crystal  system  method  remark  result
breaking of the Si-N bond by F⁻(aq) in silicon nitride modeled as the cluster SiF3-NHSi(OH)3  extra explicit waters: 3, etchant: 1 M, mechanism: associative  PBE0-D3(BJ)/SMD//B3LYP-D4  this method missed its lab check  G_rel of the reactant complex (RC) at 25 °C, with the infinitely separated reactants set to zero 4.8 kJ mol⁻¹; ΔG_TS1 relative to the sum of the isolated reactants (Si–F bond making, T = 25 °C) 15.8 kJ mol⁻¹; ΔG of the first intermediate (adduct) vs. separated reactants at 25 °C -33.1 kJ mol⁻¹; Gibbs energy of the Si–O bond-forming transition state (TS2) at 25 °C measured from the reactants at infinite separation 6.4 kJ mol⁻¹; G(INT2, adduct) − G(separated reactants) at 25 °C 3.6 kJ mol⁻¹; free energy at 25 °C of the third activated complex (2 hydrogen transfers) with the separated reactants taken as zero 11.1 kJ mol⁻¹
B–O bond breaking by OH⁻(aq) in the B(OH)2-OSi(OH)3 cluster model of borosilicate glass  without additional explicit water molecules, etchant 1 mol L⁻¹, associative route  ωB97M-V/C-PCM//B3LYP-D4  this method missed its lab check; with so few waters the separated reactants lie too high, so the etchant seems too reactive  G_rel of the reactant complex (RC) at 25 °C, with the infinitely separated reactants set to zero -94.1 kJ mol⁻¹; G(TS1) − G(separated reactants) for B–O bond formation with H transfer at 25 °C -46.0 kJ mol⁻¹; G_rel of the intermediate (adduct, 25 °C, separated reactants as reference) -96.1 kJ mol⁻¹; Gibbs free energy of TS2 (B–O bond cleavage) relative to the separated reactants at 25 °C -35.1 kJ mol⁻¹; relative Gibbs energy of the post-reaction complex (25 °C, separated reactants as zero) -89.6 kJ mol⁻¹